First-principles data

crystal, space group, method, remark, K2LiAlH6–Na2LiAlH6 mixing energy (Fm-3m endmembers as reference) [meV/atom]
AlLiNaKH6, "F-43m, No. 216", RPA@r2SCAN, doubtful: the cell and its end members may not have kept one structure, 10.68